Computed values

| crystal | space group | case | functional | remark | result |
|---|---|---|---|---|---|
| the reaction SiHBr2* → SiBr2* + H* on Si-terminated ZrSi2(021) (axes c < a < b) | - | - | rev-vdW-DF2 | - | Si-H distance in the transition state (breaking bond) 1.99 Å; magnitude of the transition state's imaginary frequency (rigid slab) 564 cm-1; net Bader charge on the adsorbate in the transition state -0.72 e; zero-point correction to the forward barrier -0.10 eV |
| SiClI2 on Ni-terminated δ-Ni2Si(100), axes b < a < c | - | - | optB88-vdW//rev-vdW-DF2 | the same calculation in rev-vdW-DF2 missed its lab check; a bond is so stretched that an adsorbate may be little more than its pieces; some starts fell apart, so it may be short-lived | formation energy (against HCl(g), SiH4(g), HI(g) and H2(g)) -4.84 eV |
| La-substituted wurtzite Al0.75Sc0.25N (8.33% cation-site substitution) | - | stress-free, one quasi-random Al32Sc12La4N48 cell, single domain | r2SCAN meta-GGA | the same calculation in r2SCAN+rVV10 missed its lab check | piezoelectric constant d33 15.3 pm/V; piezoelectric constant d31 -5.9 pm/V; piezoelectric constant d15 -5.0 pm/V; piezoelectric constant d33,f of a clamped film (along c) 9.45 pm/V |
| Cu | Fm-3m | extrinsic stacking fault on (111) | PBEsol on r2SCAN geometries | not checked against measurements | fault energy 49.2 mJ/m² |
| iridium (Ir) | Fm-3m | substitutional Al on the Ir site at the maximum of the generalized stacking fault energy (GSFE) curve for 1/6[11-2] slip on the (111) plane | r2SCAN meta-GGA | - | Bader charge of Al (on the site nearest the fault plane) 2.28 e; distance from Al to its nearest atom (on the site nearest the fault plane) 2.658 Å; Bader charge of Al (far from the fault) 2.32 e; distance from Al to its nearest atom (far from the fault) 2.703 Å; relaxation volume (far from the fault) -0.7 Å³ |
| clean Si(001)-(2×1) surface, ε_xx = ε_yy = −3.0% | - | reaction In (adatom) + Si (top layer) → In (top layer) + Si (adatom) (an adatom's exchange into the top layer), 2.22 nm² cell | transition-state theory on HSE06-D3(BJ)//r2SCAN+rVV10 | not checked against measurements | log10 of the rate constant of crossing the barrier in s⁻¹ (400 °C) -0.7; log10 of the rate constant of crossing the barrier in s⁻¹ (600 °C) 2.5; log10 of the rate constant of crossing the barrier in s⁻¹ (800 °C) 4.5; log10 of the rate constant of crossing the barrier in s⁻¹ (1000 °C) 5.9 |
| Cl on O's site in amorphous In-Ga-Zn oxide (In:Ga:Zn = 1:1:4) | - | Fermi level at the conduction band minimum, against ½Cl2 and ½O2 | r2SCAN meta-GGA | a learned potential made the glass; not checked against measurements | standard deviation over sites of the formation energy (charge +1) 0.65 eV |
| 0.25 ML O(hcp)/Ru(0001)-(2×2) | - | C atom (in C6H18HfN3; bonded to 3 H and N; one of 6 alike) of the adsorbed product of the step Hf(NMe2)4 → Hf(NMe2)3* + NMe2*, coverage 0.99 per nm² | RPBE ΔSCF on r2SCAN+rVV10 geometries | its lab check passed, but had no case like this; the product may have lower forms | core-level C 1s binding energy (from the Fermi level, calibrated to one measured line) 285.21 eV |
| AlN(0001) slab in which three of every four top aluminum atoms carry NH2 and the fourth carries NH3 | - | reaction N-H* + Si(nPr)(OMe)3 → N-Si(nPr)(OMe)2* + MeOH (Si(nPr)(OMe)3 = trimethoxy(propyl)silane), 1.00 nm² cell, gas at 10 Pa | transition-state theory on optB88-vdW//r2SCAN+rVV10 | r2SCAN+rVV10 missed its lab check on sticking probabilities; a higher saddle may lie on the way; the polar slab has an unscreened field | log10 of the net rate per site in s⁻¹, ignoring competing reactions (150 °C) -13.8; log10 of the net rate per site in s⁻¹, ignoring competing reactions (250 °C) -12.0; log10 of the net rate per site in s⁻¹, ignoring competing reactions (350 °C) -10.8; log10 of the net rate per site in s⁻¹, ignoring competing reactions (450 °C) -10.0 |
| purple plague (AuAl2) | Fm-3m | site-exchange disorder, long-range order parameter 0.74, where 1 is ordered and 0 random | r2SCAN on PBEsol geometries | - | rough share of the projected density of states at the Fermi level (on Al) 39 %; rough share of the projected density of states at the Fermi level (on Au) 61 % |
| monoclinic Hf0.5Zr0.5O2, space group P21/c, doped with cadmium (3.12% of cation sites) and containing 1.56% compensating oxygen vacancies | - | stress-free, one quasi-random Zr16Hf15CdO63 cell | DFT-LDA | not checked against measurements | mean optical permittivity 5.11 |
| tetragonal P42/nmc Hf0.5Zr0.5O2 with Al substituting 6.25% of the cation sites and charge-compensating vacancies on 1.56% of the O sites | - | clamped to the polar phase's (001) plane at -2% biaxial strain, in its own lowest orientation, one quasi-random Hf15Zr15Al2O63 cell | HSE06 on r2SCAN+rVV10 geometries | not checked against measurements | calculated band gap (counting any defect levels) 5.74 eV |